1. third transition state in the aqueous cleavage of the Si-As bond of SiH2(OH)-AsH2 (a cluster model of arsenic-doped silicon) by water (helped by NH3), 3 further explicit waters, etchant at 1 mol/L, associative path; at this point: H transfer: B3LYP-D4/C-PCM Si(central)–As(leaving) bond length 4.121 angstrom, magnitude of the imaginary vibrational frequency 1234 cm⁻¹